Within r2SCAN+rVV10, a single W adatom on Ru(0001) with W in a quarter of its top layer (remark: the added element's arrangement is assumed) is found to have a d<sub>min</sub>(adatom–Ru) at the saddle point of the lowest-energy hopping path of 2.24 Å, a Δz from the clean surface's topmost atom, at the saddle point of the hop with the lowest activation energy of 1.80 Å, a Bader charge at the transition state for the most favourable hop of 0.26 e and an adatom local spin magnetic moment, magnitude, by Hirshfeld analysis at the saddle of the minimum-barrier hop of 0.00 μ_B.